First-principles data

MACE-MPA-0 (machine-learned potential) run on Ga4Sb3As in Cm, +1% biaxial strain in the (001) plane finished: energy relative to the unstrained cell = 1.601 meV/atom, mean in-plane stress, positive in tension = 0.895 GPa
GFN1-xTB (tight binding) run on Ni4Si3Ge in Pm, +2% uniaxial strain along [100] (remark: doubtful: it relaxed to a cell whose proportions differ from the given one's by over 8%) finished: energy relative to the unstrained cell = 1.326 meV/atom, uniaxial stress, positive in tension = 1.451 GPa
RPBE run on HfSnS2Se2 in P2/m, -0.5% biaxial strain in the (100) plane (remark: doubtful: it includes the strain energy of another functional's geometry) finished: energy relative to the unstrained cell = 3.328 meV/atom
PET-OMat-S (machine-learned potential) run on NbVW2Ge4Si4 in Pmmm, +4.5% shear strain between [010] and [100] finished: energy relative to the unstrained cell = 6.621 meV/atom, shear stress = 3.225 GPa
MACE-MPA-0 (machine-learned potential) run on Ni7Au in Fm-3m, +1.5% shear strain between [110] and [001] finished: energy relative to the unstrained cell = 0.999 meV/atom, shear stress = 1.806 GPa
MACE-MPA-0 (machine-learned potential) run on MnP-type NiSi, +1.5% biaxial strain in the (001) plane, other dimensions held finished: energy relative to the unstrained cell = 6.279 meV/atom, mean in-plane stress, positive in tension = 5.325 GPa
PBE run on YSc2N3 in C2/m, +0.5% biaxial strain in the (001) plane finished: energy relative to the unstrained cell = 0.824 meV/atom, mean in-plane stress, positive in tension = 2.058 GPa
PBE run on SnGeO4 in Cmmm, +1% uniaxial strain along [100] finished: energy relative to the unstrained cell = 0.934 meV/atom, uniaxial stress, positive in tension = 3.028 GPa
SevenNet-0 (machine-learned potential) run on cubic CsTlCl3 in Fm-3m, +3% uniaxial strain along [111], other dimensions held finished: energy relative to the unstrained cell = 1.830 meV/atom, uniaxial stress, positive in tension = 0.509 GPa
MACE-MPA-0 (machine-learned potential) run on Ti2TaPd3Si3 in Amm2, +3% shear strain between [010] and [100] finished: energy relative to the unstrained cell = 4.892 meV/atom, shear stress = 3.502 GPa
CHGNet 0.3.0 (machine-learned potential) run on MgCdSTe in R3m, -0.5% biaxial strain in the (11-20) plane finished: energy relative to the unstrained cell = 0.210 meV/atom, mean in-plane stress, positive in tension = -0.217 GPa
PET-MAD-S 1.6 (machine-learned potential) run on PdZnAl6 in Pmmm, -3% uniaxial strain along [100], other dimensions held finished: energy relative to the unstrained cell = 6.380 meV/atom, uniaxial stress, positive in tension = -4.820 GPa
PET-OMat-S (machine-learned potential) run on MnCoPdNi in Pmmm, -3% biaxial strain in the (100) plane finished: energy relative to the unstrained cell = 14.65 meV/atom, mean in-plane stress, positive in tension = -6.735 GPa
r2SCAN+D3(BJ) run on NbW2ReS8 in Pmm2, -2.4% biaxial strain in the (010) plane (remark: doubtful) finished: energy relative to the unstrained cell = 18.30 meV/atom
PET-OMAD-S (machine-learned potential) run on Hf2SnSiO8 in I-4m2, -1.5% biaxial strain in the (001) plane finished: energy relative to the unstrained cell = 6.016 meV/atom, mean in-plane stress, positive in tension = -5.581 GPa
r²SCAN run on RuTe2 in Pa-3, +2% biaxial strain in the (001) plane finished: energy relative to the unstrained cell = 15.46 meV/atom, mean in-plane stress, positive in tension = 5.324 GPa